Relaxed structures from a DFT study of interstitial Be at the P core of the 30° Shockley partial in InP (F-43m)

They can include metastable forms and reference structures, such as a clean host or a free molecule. Learned potentials proposed many of the starting structures, and made any amorphous part.

The defect in the dipole's cell (BeIn288P288, charge -2), relaxed in r2SCAN:
577
Lattice="22.3452 -20.4671 0.9988 21.172 20.4671 -0.9253 0 0 16.707" pbc="T T T"
P 13.006 9.786 -0.402
In 27.558 7.226 -0.252
P 27.524 9.781 -0.251
In 15.434 10.627 -0.271
In 29.92 10.662 -0.334
P 17.899 6.383 -0.227
P 25.152 6.376 -0.193
In 20.316 7.226 -0.19
P 20.291 9.783 -0.202
In 22.706 10.635 -0.196
P 15.464 13.19 -0.244
P 22.712 13.192 -0.152
In 17.889 14.039 -0.164
In 25.124 14.051 -0.184
In 25.225 3.821 -0.136
P 17.955 16.596 -0.067
P 25.164 16.606 -0.094
In 20.379 17.464 -0.039
P 13.395 -0.45 0.063
In 13.501 -3.011 0.247
In 27.994 -2.984 0.235
Be 9.988 -0.681 0.274
P 30.529 -7.231 0.396
P 32.973 -3.743 0.371
In 11.165 -6.482 0.458
In 32.949 -6.324 0.487
P 11.143 -3.949 0.458
P 8.741 -7.266 0.636
In 6.399 -2.979 0.788
In 35.414 -2.929 0.854
P 6.552 -0.428 1.034
In 4.169 0.422 1.029
P 42.918 -0.445 1.124
In 40.539 0.427 1.181
P 35.614 -0.396 1.286
P 4.423 2.981 1.277
In 6.882 3.785 1.391
In 35.926 3.885 1.525
P 6.932 6.36 1.46
P 35.972 6.435 1.562
In 9.367 7.19 1.629
P 11.893 2.916 1.748
P 33.52 3.126 1.693
In 31.149 7.288 1.705
P 31.134 9.83 1.734
In 11.794 10.668 1.668
In 14.304 3.817 1.849
P 14.248 6.38 1.767
P 28.766 6.384 1.831
P 16.657 9.785 1.827
In 26.319 10.631 1.845
P 19.197 2.977 1.946
In 28.828 3.826 1.891
P 21.534 6.378 1.904
In 16.671 7.225 1.852
In 23.944 7.226 1.895
P 23.91 9.78 1.889
In 19.077 10.632 1.885
P 19.094 13.19 1.926
P 26.31 13.181 1.891
In 21.511 14.046 1.945
P 31.26 -0.457 1.979
P 26.43 2.967 1.958
In 21.605 3.823 1.964
P 21.565 16.602 2.04
In 23.982 17.473 2.017
P 16.98 -0.433 2.107
P 24.177 -0.444 2.106
In 19.366 0.425 2.093
In 26.575 0.413 2.071
In 12.27 0.408 2.206
P 19.523 -17.481 2.309
In 21.934 -16.62 2.272
P 22.006 -14.061 2.347
P 19.584 -7.238 2.348
In 21.994 -6.394 2.337
P 14.712 -3.853 2.335
P 21.929 -3.839 2.254
In 17.099 -2.986 2.26
In 24.341 -2.996 2.267
P 9.96 -0.639 2.275
In 33.503 0.659 2.335
In 17.202 -13.192 2.401
In 24.426 -13.214 2.364
P 24.447 -10.653 2.382
P 17.203 -10.638 2.423
In 19.611 -9.793 2.376
In 26.872 -9.819 2.44
P 26.858 -7.256 2.392
In 14.758 -6.405 2.411
P 29.23 -3.843 2.357
In 31.649 -2.954 2.395
In 12.384 -9.836 2.532
P 12.373 -7.298 2.536
In 29.278 -6.401 2.464
P 31.729 -10.694 2.568
P 34.162 -7.221 2.603
In 9.976 -3.157 2.615
In 7.54 -6.427 2.748
In 36.596 -6.402 2.833
P 7.548 -3.889 2.849
P 36.653 -3.842 2.926
In 39.101 -3.012 3.028
P 2.951 -0.436 3.096
In 0.575 0.434 3.161
In 7.813 0.368 3.247
P 39.355 -0.463 3.253
In 36.969 0.37 3.36
P 8.138 2.922 3.482
P 37.096 2.953 3.577
P 10.588 6.307 3.738
In 34.775 7.279 3.664
In 10.603 3.712 3.798
In 32.381 3.989 3.809
P 32.347 6.516 3.799
In 13.001 7.21 3.839
P 13.008 9.788 3.775
In 29.927 10.656 3.839
In 27.559 7.236 3.922
P 27.526 9.787 3.925
In 15.433 10.636 3.905
P 15.457 13.2 3.933
P 15.558 2.977 3.965
P 30.038 2.966 3.966
In 17.968 3.828 4.021
In 25.219 3.821 4.039
P 17.902 6.385 3.951
P 25.155 6.377 3.982
In 20.318 7.227 3.988
P 20.293 9.783 3.974
In 22.707 10.634 3.982
P 22.714 13.189 4.024
In 17.883 14.042 4.017
In 25.125 14.052 3.994
In 30.122 0.387 4.107
P 22.819 2.969 4.063
P 17.944 16.6 4.122
P 25.167 16.601 4.081
In 20.369 17.467 4.139
P 27.734 -0.455 4.195
P 20.572 -0.434 4.194
In 15.793 0.428 4.193
In 22.967 0.415 4.183
In 20.71 -2.986 4.333
P 13.437 -0.453 4.293
P 23.133 -17.475 4.354
In 18.315 -16.63 4.406
In 25.568 -16.627 4.372
In 20.799 -13.211 4.44
P 23.21 -7.246 4.433
In 18.371 -6.389 4.436
P 25.565 -3.851 4.375
P 18.31 -3.835 4.357
In 13.508 -3.008 4.426
In 27.983 -2.997 4.419
P 18.39 -14.067 4.477
P 25.636 -14.064 4.451
In 28.074 -13.247 4.547
P 20.815 -10.65 4.462
P 28.097 -10.673 4.537
In 15.996 -9.79 4.518
In 23.23 -9.804 4.465
P 15.97 -7.24 4.499
In 25.629 -6.407 4.466
P 32.985 -3.734 4.545
P 13.596 -10.645 4.615
In 30.521 -9.809 4.638
P 30.532 -7.231 4.571
In 11.171 -6.475 4.641
In 32.95 -6.319 4.662
P 11.169 -3.954 4.677
P 8.749 -7.271 4.812
In 6.397 -2.955 4.97
In 35.45 -2.974 5.026
In 33.585 0.653 5.133
In 4.184 0.415 5.19
P 6.541 -0.432 5.28
P 42.879 -0.44 5.305
In 40.492 0.425 5.381
P 35.826 -0.475 5.491
P 4.431 2.977 5.454
In 6.906 3.742 5.581
P 6.94 6.332 5.639
In 35.951 3.892 5.679
P 35.98 6.439 5.736
In 9.366 7.189 5.801
In 11.793 10.667 5.843
P 11.889 2.899 5.926
P 33.563 3.102 5.866
P 14.248 6.373 5.943
In 31.144 7.3 5.907
P 31.134 9.839 5.92
P 9.79 -0.591 5.95
In 14.287 3.804 6.025
In 28.817 3.832 6.033
P 28.762 6.39 6.004
In 16.667 7.223 6.027
P 16.657 9.784 6
In 26.321 10.634 6.024
P 19.2 2.978 6.125
P 26.422 2.969 6.131
In 21.607 3.823 6.144
P 21.536 6.378 6.081
In 23.946 7.226 6.071
P 23.912 9.78 6.066
In 19.077 10.629 6.06
P 19.096 13.186 6.099
P 26.316 13.182 6.066
In 21.512 14.045 6.118
P 31.464 -0.386 6.183
P 21.565 16.6 6.211
In 23.98 17.475 6.182
P 16.989 -0.431 6.295
P 24.153 -0.448 6.292
In 12.068 0.335 6.329
In 19.372 0.427 6.277
In 26.54 0.414 6.268
In 21.925 -16.62 6.446
P 21.925 -3.84 6.434
In 17.099 -2.984 6.442
In 24.336 -2.998 6.447
P 19.511 -17.482 6.484
P 22.003 -14.06 6.523
In 24.424 -13.21 6.537
P 19.583 -7.237 6.527
In 21.993 -6.394 6.515
P 14.714 -3.848 6.523
P 29.257 -3.82 6.53
In 17.208 -13.188 6.575
P 17.205 -10.635 6.6
P 24.449 -10.648 6.555
In 19.612 -9.792 6.553
In 26.875 -9.811 6.61
P 26.868 -7.246 6.566
In 14.758 -6.396 6.593
In 29.29 -6.385 6.639
In 31.679 -2.91 6.572
P 31.729 -10.695 6.743
In 12.384 -9.828 6.719
P 12.375 -7.292 6.722
In 9.94 -2.963 6.739
P 34.159 -7.222 6.779
In 7.546 -6.411 6.918
In 36.593 -6.406 7.021
P 7.558 -3.882 7.019
P 36.641 -3.848 7.132
In 39.081 -2.996 7.214
P 2.938 -0.433 7.251
In 0.571 0.437 7.322
P 39.295 -0.443 7.466
In 8.059 0.304 7.514
In 36.908 0.453 7.609
P 8.153 2.907 7.69
P 37.095 3.008 7.766
In 34.77 7.263 7.842
P 10.593 6.324 7.913
In 10.596 3.733 7.953
In 32.364 3.901 7.958
P 32.356 6.452 7.966
In 13.005 7.217 8.01
P 13.011 9.793 7.951
In 29.922 10.668 8.017
P 15.552 2.977 8.139
P 29.999 2.997 8.132
P 17.9 6.384 8.126
In 27.559 7.229 8.101
P 27.527 9.783 8.103
In 15.437 10.631 8.082
P 15.465 13.193 8.11
In 30.174 0.45 8.213
P 22.823 2.969 8.243
In 17.962 3.825 8.195
In 25.226 3.823 8.219
P 25.153 6.377 8.161
In 20.316 7.226 8.164
P 20.291 9.783 8.151
In 22.705 10.634 8.157
P 22.71 13.189 8.2
In 17.889 14.04 8.189
In 25.122 14.051 8.163
P 27.782 -0.438 8.343
In 15.736 0.425 8.348
P 17.953 16.597 8.286
P 25.153 16.601 8.254
In 20.376 17.465 8.311
P 13.369 -0.443 8.415
P 20.566 -0.436 8.382
In 22.959 0.415 8.372
P 23.13 -17.472 8.524
In 25.564 -16.62 8.532
P 18.308 -3.837 8.539
P 25.576 -3.843 8.549
In 20.708 -2.988 8.514
In 18.327 -16.618 8.588
P 25.634 -14.058 8.623
In 20.803 -13.206 8.617
P 20.819 -10.646 8.639
In 23.234 -9.801 8.64
P 23.215 -7.242 8.609
In 18.369 -6.391 8.616
In 25.635 -6.401 8.639
In 13.482 -2.988 8.598
In 27.994 -2.984 8.588
P 18.393 -14.057 8.655
In 28.072 -13.239 8.704
P 28.096 -10.667 8.707
In 15.993 -9.796 8.696
P 15.967 -7.244 8.678
P 30.53 -7.231 8.748
P 32.974 -3.743 8.724
P 13.593 -10.657 8.795
In 30.52 -9.807 8.81
In 11.153 -6.424 8.798
In 32.949 -6.324 8.839
P 11.124 -3.897 8.792
P 8.746 -7.263 8.985
In 6.385 -2.977 9.126
In 35.415 -2.929 9.208
In 4.139 0.445 9.34
P 6.485 -0.433 9.38
P 42.908 -0.444 9.478
In 40.531 0.427 9.536
P 35.616 -0.397 9.642
P 4.423 2.996 9.623
In 6.893 3.793 9.727
P 6.932 6.369 9.808
In 35.927 3.883 9.88
P 35.974 6.432 9.919
P 33.521 3.125 10.048
In 9.366 7.201 9.973
In 11.796 10.672 10.02
P 11.889 2.924 10.089
P 14.249 6.38 10.118
In 31.15 7.292 10.058
P 31.135 9.833 10.086
P 9.775 -0.554 10.18
In 14.291 3.813 10.198
In 28.829 3.827 10.245
P 28.767 6.386 10.184
In 16.669 7.225 10.204
In 23.942 7.225 10.249
P 16.658 9.786 10.18
P 23.91 9.779 10.241
In 19.078 10.633 10.238
In 26.318 10.633 10.197
P 26.311 13.182 10.239
P 31.262 -0.456 10.333
P 19.193 2.976 10.3
P 26.431 2.968 10.312
In 21.601 3.821 10.319
P 21.532 6.376 10.257
P 19.094 13.191 10.279
In 21.511 14.047 10.295
In 19.341 0.423 10.45
In 26.577 0.414 10.426
P 21.561 16.603 10.392
In 23.976 17.477 10.356
P 16.95 -0.431 10.457
P 24.18 -0.445 10.464
In 12.066 0.37 10.466
In 21.931 -16.618 10.62
P 21.932 -3.84 10.611
In 17.086 -2.983 10.615
In 24.343 -2.997 10.622
P 19.52 -17.481 10.661
P 22.005 -14.059 10.699
In 24.424 -13.211 10.711
P 24.447 -10.65 10.732
In 19.613 -9.794 10.73
P 26.858 -7.252 10.741
P 19.587 -7.239 10.704
In 21.997 -6.395 10.691
P 14.697 -3.845 10.69
P 29.232 -3.842 10.71
In 31.651 -2.954 10.749
In 33.505 0.659 10.691
In 17.204 -13.193 10.755
P 17.206 -10.639 10.777
In 26.871 -9.814 10.783
In 14.751 -6.394 10.765
In 29.28 -6.401 10.817
P 31.73 -10.685 10.92
In 12.377 -9.81 10.885
P 12.358 -7.267 10.88
In 9.914 -2.959 10.867
P 34.163 -7.218 10.956
In 7.542 -6.421 11.087
In 36.598 -6.399 11.186
P 7.55 -3.889 11.181
P 36.655 -3.84 11.281
In 39.103 -3.011 11.384
P 2.942 -0.428 11.428
In 0.566 0.435 11.512
In 7.859 0.388 11.477
P 39.358 -0.462 11.613
In 36.971 0.368 11.718
P 8.116 2.943 11.841
P 37.097 2.952 11.931
In 34.774 7.286 12.016
In 10.577 3.734 12.104
P 10.586 6.323 12.088
P 13.01 9.792 12.128
In 32.382 3.99 12.163
P 32.348 6.518 12.152
In 13.002 7.215 12.184
In 29.927 10.655 12.19
P 15.547 2.975 12.315
P 30.039 2.968 12.319
P 17.898 6.38 12.304
P 25.154 6.376 12.335
In 20.314 7.223 12.341
In 27.559 7.236 12.274
P 20.291 9.781 12.327
P 27.525 9.788 12.277
In 15.435 10.638 12.257
In 22.705 10.633 12.333
P 15.459 13.202 12.287
In 25.121 14.048 12.338
P 22.817 2.967 12.416
In 17.962 3.822 12.373
In 25.218 3.82 12.392
P 22.71 13.189 12.375
In 17.886 14.044 12.371
P 25.152 16.602 12.429
P 27.737 -0.455 12.549
P 20.564 -0.436 12.543
In 15.726 0.422 12.525
In 22.961 0.414 12.535
In 30.124 0.388 12.46
P 17.947 16.601 12.477
In 20.373 17.469 12.494
P 13.342 -0.454 12.567
P 23.127 -17.473 12.704
In 25.558 -16.616 12.707
P 25.568 -3.852 12.729
P 18.306 -3.836 12.707
In 20.708 -2.988 12.686
In 18.316 -16.631 12.76
P 18.392 -14.068 12.831
P 25.632 -14.055 12.802
In 20.802 -13.212 12.794
P 20.818 -10.652 12.817
In 23.233 -9.806 12.819
P 15.968 -7.239 12.848
P 23.213 -7.247 12.787
In 18.371 -6.389 12.788
In 25.632 -6.408 12.82
In 13.487 -3.001 12.778
In 27.985 -2.998 12.773
In 28.064 -13.22 12.878
P 28.094 -10.652 12.885
In 15.997 -9.79 12.87
P 30.533 -7.227 12.926
P 11.109 -3.885 12.936
P 32.986 -3.732 12.899
P 13.594 -10.637 12.961
In 30.522 -9.803 12.99
In 11.144 -6.43 12.97
In 32.952 -6.316 13.016
P 8.74 -7.27 13.159
In 6.389 -3.006 13.29
In 35.452 -2.973 13.38
P 6.51 -0.444 13.477
In 4.145 0.446 13.514
In 33.586 0.654 13.488
P 42.891 -0.439 13.668
In 40.5 0.425 13.74
P 35.826 -0.475 13.847
P 4.421 2.995 13.799
In 6.873 3.832 13.888
In 35.952 3.893 14.031
P 6.927 6.393 13.982
P 35.981 6.44 14.085
P 33.564 3.103 14.22
In 9.369 7.197 14.153
In 11.796 10.67 14.197
P 11.878 2.939 14.259
P 14.245 6.381 14.296
In 31.144 7.302 14.26
P 31.132 9.842 14.273
In 14.299 3.818 14.376
In 28.817 3.832 14.386
P 21.532 6.375 14.434
P 28.762 6.39 14.357
In 16.669 7.225 14.38
In 23.942 7.222 14.424
P 16.657 9.785 14.354
P 23.907 9.776 14.419
In 19.078 10.63 14.414
In 26.316 10.624 14.376
P 26.299 13.174 14.419
P 31.465 -0.385 14.538
P 19.195 2.975 14.477
P 26.422 2.968 14.484
In 21.604 3.819 14.497
P 19.098 13.188 14.453
In 21.515 14.047 14.472
In 23.987 17.477 14.54
P 16.96 -0.433 14.623
P 24.153 -0.45 14.641
In 19.353 0.422 14.618
In 26.54 0.414 14.62
P 21.572 16.603 14.567
In 12.197 0.427 14.652
P 19.513 -17.482 14.839
In 21.927 -16.621 14.8
P 21.926 -3.842 14.785
In 17.092 -2.985 14.788
In 24.337 -3 14.8
P 22.005 -14.061 14.878
In 17.21 -13.189 14.928
In 24.425 -13.21 14.893
P 24.45 -10.649 14.912
In 19.614 -9.793 14.906
P 19.584 -7.239 14.878
P 26.868 -7.244 14.921
In 14.754 -6.403 14.94
In 21.994 -6.396 14.868
P 14.702 -3.851 14.863
P 29.258 -3.82 14.885
In 31.679 -2.909 14.926
P 17.206 -10.637 14.951
In 26.874 -9.808 14.967
P 12.359 -7.272 15.048
In 29.291 -6.384 14.994
P 9.885 -0.61 14.988
P 31.73 -10.689 15.099
In 12.379 -9.816 15.059
P 34.161 -7.22 15.133
In 9.926 -3.172 15.07
In 7.53 -6.449 15.268
In 36.595 -6.405 15.375
P 7.519 -3.908 15.365
P 36.643 -3.847 15.486
In 39.083 -2.995 15.568
P 2.981 -0.43 15.614
In 7.612 0.461 15.599
In 0.597 0.432 15.683
P 39.298 -0.442 15.821
In 36.911 0.454 15.963
P 8.099 2.96 15.992
P 37.096 3.009 16.119
In 34.769 7.264 16.189
In 10.587 3.711 16.308
In 32.364 3.901 16.311
P 10.582 6.305 16.269
P 32.355 6.452 16.318
In 12.998 7.208 16.367
P 15.552 2.972 16.492
P 29.998 2.997 16.485
In 17.965 3.826 16.549
In 30.173 0.45 16.566
P 22.822 2.968 16.595
P 20.563 -0.437 16.721
P 27.78 -0.439 16.696
In 15.775 0.422 16.711
In 22.957 0.414 16.719
P 23.132 -17.475 16.88
In 18.329 -16.618 16.943
In 25.562 -16.623 16.895
P 18.305 -3.838 16.883
P 25.575 -3.844 16.903
In 20.707 -2.989 16.862
P 18.394 -14.057 17.009
P 25.634 -14.062 16.981
In 20.804 -13.207 16.972
P 20.819 -10.647 16.993
In 15.993 -9.799 17.046
In 23.235 -9.802 16.996
P 15.966 -7.247 17.024
P 23.215 -7.243 16.963
In 18.368 -6.393 16.964
In 25.635 -6.403 16.996
In 28.066 -13.231 17.071
P 13.59 -10.655 17.134
P 28.094 -10.661 17.067
In 30.52 -9.808 17.168
